Calculations on a (100)-oriented surface of La2Ni4P3 (I-4m2) (d_slab = 5.9 Å) with MACE-MPA-0 (machine-learned potential) yield an E_surf of 1.34 J/m².
Calculations on the (110) surface of MgNbZn2 (P4/mmm) (4.1 Å film) with PBEsol yield an E_surf of 1.39 J/m².
With r2SCAN+SOC, we obtain for a (110)-oriented surface of TiMo2 (I4/mmm) (d_slab = 4.4 Å) an E_surf of 2.70 J/m².
With PBEsol, we obtain for a (10-11)-oriented surface of ZrTa2Ir2Ga2 (R-3m) (d_slab = 7.4 Å) an E_surf of 2.33 J/m².
With r2SCAN, we obtain for a (010)-oriented surface of FeCr2Se4 (C2/m) (d_slab = 5.4 Å) an E_surf of 0.95 J/m².
With SevenNet-0 (machine-learned potential), we obtain for a (010)-oriented surface of MgZrNi2 (Amm2) (d_slab = 8.4 Å) an E_surf of 1.62 J/m².
With r2SCAN, we obtain for a (101)-oriented surface of AgCu9 (P4/m) (d_slab = 12.2 Å) an E_surf of 1.74 J/m².
Calculations on a (11-20)-oriented surface of MgHfAs2 (R3m) (d_slab = 7.6 Å) with HSE06 (remark: doubtful: it includes the strain energy of another functional's geometry) yield an E_surf of 0.89 J/m².
Calculations on a (001)-oriented surface of MnPt6Ni5 (P2/m) (d_slab = 12.9 Å) with MACE-MPA-0 (machine-learned potential) yield an E_surf of 1.67 J/m².
With HISS, we obtain for a (001)-oriented surface of V4Pd5 (I4/mmm) (d_slab = 3.7 Å) (remark: doubtful: it includes the strain energy of another functional's geometry) an E_surf of 1.61 J/m².
Calculations on a (10-11)-oriented surface of HfV6Sn6 (P6/mmm) (d_slab = 8.3 Å) with PET-MAD-S 1.6 (machine-learned potential) yield an E_surf of 1.52 J/m².
With PBEsol, we obtain for a (010)-oriented surface of Sc2Te3 (scandium(III) telluride) (P2_1/m) (d_slab = 10.1 Å) an E_surf of 0.66 J/m².
With r2SCAN, we obtain for a (100)-oriented surface of ThPt2 (I4/mmm) (d_slab = 8.3 Å) an E_surf of 1.66 J/m².
Calculations on a (001)-oriented surface of NaHF2 (sodium hydrogen difluoride) (Pnnm) (d_slab = 5.2 Å) with SCAN (remark: doubtful: it includes the strain energy of another functional's geometry) yield an E_surf of 0.38 J/m².
Calculations on a (110)-oriented surface of CoNiCu (P4mm) (d_slab = 3.5 Å) with EAM (force field) yield an E_surf of 1.87 J/m².
With LDA, we obtain for a (100)-oriented surface of Mg8Bi (I4/mmm) (d_slab = 19.4 Å) (remark: doubtful: it includes the strain energy of another functional's geometry) an E_surf of 0.76 J/m².
With vdW-DF3-opt1, we obtain for a (11-20)-oriented surface of Pt3Cu4Al (R3m) (d_slab = 6.8 Å) (remark: doubtful: it includes the strain energy of another functional's geometry) an E_surf of 1.85 J/m².
With r2SCAN, we obtain for a (001)-oriented surface of MoNi2 (I4/mmm) (d_slab = 21.5 Å) an E_surf of 2.37 J/m².
Calculations on the (001) surface of Sc2S3 (Fddd) (10.9 Å film) with HSE06 yield an E_surf of 0.53 J/m².
With SevenNet-l3i5 (machine-learned potential), we obtain for a (110)-oriented surface of Sc3NiZn2 (P4/mmm) (d_slab = 4.6 Å) an E_surf of 0.83 J/m².
With TM, we obtain for a (10-11)-oriented surface of Rh2AgSn4 (R-3m) (d_slab = 7.3 Å) (remark: doubtful: it includes the strain energy of another functional's geometry) an E_surf of 1.02 J/m².
With BEEF-vdW, we obtain for a (100)-oriented surface of Hf2CuGa2 (P4/mbm) (d_slab = 9.5 Å) (remark: doubtful: it includes the strain energy of another functional's geometry) an E_surf of 1.85 J/m².
With LDA, we obtain for a (100)-oriented surface of YNbSi (P4/nmm) (d_slab = 13.9 Å) (remark: doubtful: it includes the strain energy of another functional's geometry) an E_surf of 2.11 J/m².
With HSE06, we obtain for a (110)-oriented surface of TaMo (P4mm) (d_slab = 6.8 Å) (remark: doubtful: it includes the strain energy of another functional's geometry) an E_surf of 3.16 J/m².
With r2SCAN, we obtain for a (100)-oriented surface of PuOCl (plutonium oxychloride) (P4/nmm) (d_slab = 9.8 Å) (remark: doubtful: it includes the strain energy of another functional's geometry) an E_surf of 0.81 J/m².
With PBEsol, we obtain for a (101)-oriented surface of ordered Li2S0.5Se0.5 (P4/mmm) (d_slab = 10.0 Å) an E_surf of 0.35 J/m².
With r2SCAN, we obtain for a (11-20)-oriented surface of TiCrC (R3m) (d_slab = 8.9 Å) an E_surf of 2.92 J/m².
With PBEsol, we obtain for the (100) surface of Cu2NiO3 (Pmmn) (7.9 Å film) (remark: not the ground state; doubtful) an E_surf of 0.70 J/m².
With SOGGA, we obtain for the (001) surface of NbWMo2C2 (P21) (12.1 Å film) (remark: doubtful: it includes the strain energy of another functional's geometry) an E_surf of 3.68 J/m².
With GAM, we obtain for a (100)-oriented surface of VNbO4 (Cmm2) (d_slab = 6.6 Å) (remark: doubtful: it includes the strain energy of another functional's geometry) an E_surf of 0.27 J/m².
With HSE06, we obtain for the (100) surface of Pt2Pd8Bi (C2/m) (6.9 Å film) (remark: doubtful: it includes the strain energy of another functional's geometry) an E_surf of 1.86 J/m².
With HSE06, we obtain for a (010)-oriented surface of Mg3Ag2Ga9 (C2/m) (d_slab = 9.6 Å) (remark: doubtful: it includes the strain energy of another functional's geometry) an E_surf of 0.90 J/m².